First-principles data

| crystal | space group | functional | formation energy of a 5 nm particle, from slabs that a learned potential relaxed and DFT didn't [eV per atom] |
|---|---|---|---|
| BaTm2O4 | Pnma, No. 62 | r2SCAN, with faces that a learned potential relaxed and DFT didn't | -3.536 |